DFT results

DFT (r2SCAN) gives rhombohedral Sc-Co-Ni-Ir compound Sc4Co2NiIr in R-3m a site moments (Co) of 1.35 μB, a site moments (Ni) of 0.56 μB and a site moments (Ir) of 0.18 μB.
DFT (r2SCAN) predicts that K3Y(BO3)2 in Pnnm has a distance to the next valence band of 0.00 eV.